Simulation summary

amorphous SiO$_{2}$ with 4.1 OH/nm², reaction O-H* + RuCpEt(CO)2 → O-RuEt(CO)2* + CpH (RuCpEt(CO)2 = dicarbonyl(cyclopentadienyl)(ethyl)ruthenium) at a full inhibitor layer of (dimethylamino)trimethylsilane (bound by SiMe3(NMe2) + H* → SiC3H9* + C2H7N; 2.8 per nm²), less one molecule per cell,, 1.45 nm² cell by r2SCAN+rVV10 (remark: one patch of a glass that a learned potential made; the slab has a lower form) → reacting H-C distance at the transition state 1.33 Å, reacting Ru-O distance at the transition state 2.16 Å, reacting O-H distance at the transition state 1.30 Å, reacting Ru-C distance at the transition state (shortest of 5) 2.47 Å, reacting Ru-C distance at the transition state (longest of 5) 3.20 Å
V (Im$\bar{3}$m), N$_{i}$ migration, under 1 bar each of NH3 and H2, as if the solution stayed dilute and no compound formed by PBEsol + harmonic transition-state theory on rescaled r2SCAN geometries and vibrations (remark: the same calculation in r2SCAN missed its lab check on diffusivities; run without spin, though r2SCAN would give the crystal moments; beyond the dilute limit, so only a formal value) → log10 of the permeability in atoms/(m s) (100 °C) 34.7, log10 of the permeability in atoms/(m s) (400 °C) 29.8, log10 of the permeability in atoms/(m s) (800 °C) 27.8
c-Si, Zn$_{i}$ migration, path: the lowest for long-range travel, charge +2 by GGA-PBEsol (remark: the same calculation in r2SCAN missed its lab check) → lowest principal value of the saddle's elastic dipole less the ground state's orientation average (positive if it expands the crystal) 0.9 eV, middle principal value of the saddle's elastic dipole less the ground state's orientation average (positive if it expands the crystal) 2.7 eV, highest principal value of the saddle's elastic dipole less the ground state's orientation average (positive if it expands the crystal) 2.7 eV
the reaction Co(tmeda)Cl2* + AlI2* → Co(tmeda)Cl* + AlClI2* on Al/Co-terminated CoAl(110), tmeda: tetramethylethylenediamine by rev-vdW-DF2 (remark: this method missed its lab check; a bond is so stretched that an adsorbate may be little more than its pieces; the barrier may be far too high, as the path may not begin at the reactant's lowest pose; further bonds break past the saddle) → activation barrier from the separately adsorbed reactants 0.93 eV
polar orthorhombic (Pca21) HfO2 with Ti on 12.5% of the cation sites, (001) film at 0% biaxial strain, one quasi-random Hf28Ti4O64 cell by r²SCAN (remark: not checked against measurements) → lattice constant a 5.239 Å, lattice constant b 4.990 Å, lattice constant c 5.035 Å
single Pd atom on free-standing monolayer 1H-MoSe$_{2}$ with a single Mo vacancy by HSE06+rVV10 on r2SCAN+rVV10 geometries (remark: not checked against measurements; leaving the opening costs more) → barrier to pass through the sheet from where it lands 0.08 eV
gaseous HfF(NH2), name: amidofluorohafnium by ωB97M-V//ωB97X-D3(BJ) (remark: the spin-orbit correction may lower a closed shell slightly too much) → ground-state spin multiplicity 1
the reaction AlHI* → AlH* + I* on Al-terminated γ-TiAl(110) by harmonic transition-state theory on RPBE//rev-vdW-DF2 → log10 of the forward rate constant in s⁻¹ (200 °C) 10.7, log10 of the forward rate constant in s⁻¹ (300 °C) 11.1, log10 of the forward rate constant in s⁻¹ (400 °C) 11.3, log10 of the backward rate constant in s⁻¹ (300 °C, per site at unit coverages) 11.7
O_N at the 180° (10$\bar{1}$0) domain wall in wurtzite AlN, the zigzag inversion boundary IDB*, at +2% biaxial strain across the polar axis, charge +1, one defect per 93 Å² of wall by r2SCAN on r2SCAN+rVV10 geometries (remark: not checked against measurements; uncorrected for its images' field, which can attract the wall) → binding energy to the wall (positive if they attract) 0.116 eV, size of its energy difference between the two domains 0.000 eV
gaseous OsO2F2, name: difluorodioxoosmium by binary-encounter-Bethe (BEB) theory on Hartree-Fock orbitals with an ωB97M-V threshold (remark: not checked against measurements; Hartree-Fock's electronic state may differ from DFT's) → total electron-impact ionization cross section at 100 eV 7.96 Å², total electron-impact ionization cross section at 200 eV 7.30 Å², total electron-impact ionization cross section at 500 eV 4.82 Å², total electron-impact ionization cross section at 1000 eV 3.06 Å²
Si dangling bond (three O back bonds) near the SiO$_{2}$/Si(001) interface (model 2), 2.6 Å into the amorphous SiO2 from interface 1, total charge 0, reaction: Si• + H2 → Si-H + H by LC-ωPBE + transition-state theory with a kT/h prefactor (remark: one path at one site in one model; the reactants have a lower arrangement; the same calculation in HSE06 missed its lab check) → log10 of the zero-point-corrected forward rate per second (at 125 °C) 8.2, log10 of the zero-point-corrected forward rate per second (at 400 °C) 10.4
H* on clean NiAl(110), coverage 1.08 per nm² by r2SCAN+rVV10 (remark: this method missed its lab check) → adsorption energy (negative if bound) -2.77 eV, adsorption energy (against half a free H2 molecule) -0.44 eV
hcp Ru (P6$_{3}$/mmc), vacancy adjacent to a substitutional vanadium atom, in the lowest form on its migration path by r²SCAN (remark: a rival form or path lies close; the same calculation in PBEsol missed its lab check) → lowest principal value of the elastic dipole (positive if it expands the crystal) -9.9 eV, middle principal value of the elastic dipole (positive if it expands the crystal) -9.2 eV, highest principal value of the elastic dipole (positive if it expands the crystal) -9.0 eV
the reaction Al(CH3)F* → AlF* + CH3* on Mo(111) by RPBE//rev-vdW-DF2 (remark: this method puts whole depositions too far uphill) → reaction energy (each species adsorbed separately) 0.09 eV
vapor-phase CH$_{3}$CF=CH$_{2}$ splitting into neutral CH$_{2}$CFCH$_{2}$ and H fragments, parent molecule: 2-fluoropropene by PBE0-D3(BJ)//ωB97X-D3(BJ) (remark: not checked against measurements) → bond dissociation energy at 0 K 3.61 eV
wurtzite-structure AlN containing 8.33 at.% strontium and 8.33 at.% germanium relative to total cations, stress-free, one quasi-random Al40Sr4Ge4N48 cell by HSE (remark: the same calculation in r2SCAN+rVV10 missed its lab check) → optical permittivity perpendicular to c 4.43, optical permittivity along c 4.57
zinc blende AlAs, Br substitutional on As, with the pure elements as reservoirs by r2SCAN with HSE06 band edges (remark: not checked against measurements) → formation energy with Fermi level in mid gap 1.35 eV, most stable charge with Fermi level in mid gap 2 e
reaction of the HF$_{2}$⁻ anion with Si(OSiH$_{3}$)$_{2}$Cl–OSiH$_{3}$ (model compound for SiO$_{2}$) that cleaves the Si–O linkage in water, 3 further explicit waters, etchant at 1 mol/L, associative path by LC-ωPBE-D3(BJ)/SMD//B3LYP-D4 (remark: this method missed its lab check; in ωB97M-V/SMD it lies below a neighboring minimum, so is no barrier from that side) → Gibbs energy of the second transition state relative to the separated reactants (H transfer, 25 °C) 34.1 kJ/mol
interstitial H in amorphous In-Ga-Zn oxide (In:Ga:Zn = 5:1:3), 168-atom sample no. 4 by DD-PBE0 + transition-state theory with r2SCAN prefactors (remark: a learned potential made the glass; the activation energy is too high, to judge by measurements) → activation energy of the defect's diffusivity (charge +1, 100 to 400 °C) 1.31 eV, log10 of the diffusivity's Arrhenius prefactor in cm²/s (charge +1, 100 to 400 °C) -2.2
one Cl atom replacing one O atom in amorphous In-Ga-Zn oxide (In:Ga:Zn atomic ratio 3:2:1), at an O site originally bonded to Ga at 1.86 Å, Ga at 1.95 Å, In at 2.15 Å by HSE06 (relaxed in HSE06) (remark: a learned potential made the glass; not checked against measurements; one site in one model; includes a lasting rearrangement of the glass) → reaction energy of filling the O vacancy (negative if favourable) (from ½Cl2, charge 0 when empty and +1 when filled, Fermi level at the conduction band minimum) -2.91 eV, reaction energy of filling the O vacancy (negative if favourable) (from ½Cl2, charge +2 when empty and +1 when filled, Fermi level at the conduction band minimum) -2.38 eV
wurtzite AlN containing 8.33 at.% gadolinium relative to total cations, (0001) film at -3% biaxial strain, one quasi-random Al44Gd4N48 cell, lowest unconstrained path found for polarization reversal in 48 formula units by r2SCAN+rVV10 (remark: not checked against measurements) → switching barrier 73.9 meV per formula unit
yttrium substituted on the hafnium site at the 180° domain wall on (010) in ferroelectric Pca2_1 Hf$_{0.5}$Zr$_{0.5}$O$_{2}$, with the tetragonal pattern kept and the polar layers in register, cations ordered in planes that alternate along c, charge -1, defect at (0, 0, 0) of the non-polar parent's cell, one defect per 53 Å² of wall by HSE06 on r2SCAN+rVV10 geometries (remark: not checked against measurements; uncorrected for its images' field, which can attract the wall) → size of its energy difference between the two domains 0.000 eV
WSi$_{2}$ (I4/mmm), Co diffusion by exchange with a vacancy, on Si's site, paired with a vacancy of Si by r²SCAN → Bader charge of Co (in the lowest state) 0.12 e, magnetic moment of Co (in the lowest state) 1.87 μB, relaxation volume (in the lowest state) -1.2 Å³, shortest Co-Si distance (in the lowest state) 2.46 Å, shortest Co-W distance (in the lowest state) 2.55 Å
free-standing Hf$_{0.5}$Zr$_{0.5}$O$_{2}$ slab (parent phase: tetragonal P42/nmc, orientation: (001), cation layers: 5), indexed on a 3.6 × 3.6 × 5.2 Å cell, Hf and Zr in alternate planes, bare by r2SCAN+rVV10 (remark: not checked against measurements) → surface energy (mean of both faces) 1.69 J/m², energy relative to the bulk monoclinic (P21/c) phase 636.4 meV per cation, energy of the crystal that it was cut from relative to the bulk monoclinic (P21/c) phase 94.5 meV per cation, magnitude of the difference between its faces' vacuum levels 0.01 eV
a-HfO$_{2}$ with 6.7 F/nm², MoF6 adsorbed, 1.19 nm² cell by ωB97M-V//r2SCAN+rVV10 (remark: not checked against measurements; includes a rearrangement of the surface; one patch of a glass that a learned potential made; the slab has a lower form) → molecular adsorption energy (negative if bound) -1.71 eV
indium gallium oxide (amorphous, 2 In per 1 Ga), O atom (bonded to 1 In and 3 Ga; 2.69 Å from the defect) at interstitial H (charge +1; as a hydroxyl; nearest metals Ga at 2.5 Å, Ga at 2.6 Å, In at 2.7 Å, In at 2.8 Å and In at 2.9 Å) by LAK on r2SCAN geometries (remark: such values missed their lab check; a learned potential made the glass) → quadrupole coupling C_Q of ¹⁷O -2.46 MHz
CaCu5-type YCu5 (P6/mmm), r2SCAN structure by LAK + Boltzmann transport with a constant mean free path (remark: the same calculation in r2SCAN missed its lab check; so anisotropic that a polycrystal's value can lie far from the mean) → apparent carrier density from the size of the mean Hall coefficient at 295 K 4.31 ×10²² cm⁻³, Hall mobility at 295 K per nm of mean free path 1.51 cm²/(V s)
bare TiN(100), reaction Et2S → C4H9S* + H* (by C-H scission, with the H going to the surface's N; Et2S = diethyl sulfide), 1.16 nm² cell by optB88-vdW//r2SCAN+rVV10 (remark: not checked against measurements) → reaction energy (from the separated reactants to the adsorbed products) 0.11 eV
MoSi$_{2}$ (I4/mmm), C11b structure, in shear on (013) along [100], other stresses relaxed by RPBE (remark: not checked against measurements) → engineering shear strain at the peak stress 19.7 %
initially bare Cu(110), after adsorbing 16.7 S per nm², reaction 1/2 S2(g) → S(surface), 0.72 nm² cell by rev-vdW-DF2//r2SCAN+rVV10 (remark: r2SCAN+rVV10 missed its lab check; a rebuilt layer, which a real surface needn't reach) → mean reaction energy (from zero up to this coverage) -1.57 eV, mean reaction energy (from 11.2 per nm² up to this coverage) -1.20 eV
PbTiO$_{3}$ perovskite, (001) film at +1% biaxial strain, space group Amm2 by r2SCAN+rVV10 (remark: not checked against measurements) → share of O in the valence band edge 0.66, share of Pb in the valence band edge 0.33, share of Ti in the conduction band edge 0.92, share of O in the conduction band edge 0.07
amorphous 2:2:1 indium-gallium-zinc oxide, 11 O atoms (those within 4 Å of the defect) at interstitial H (charge -1; as H on metal; nearest metals Zn at 1.8 Å, In at 1.8 Å, Ga at 2.5 Å, Ga at 3.1 Å and In at 3.2 Å) by r²SCAN (remark: not checked against measurements; a learned potential made the glass; usually not the lowest form at this charge; without the cell's charged background, about 0.2 eV higher per unit of positive charge) → mean initial-state O 1s binding-energy shift (relative to the same atoms without the defect) -0.27 eV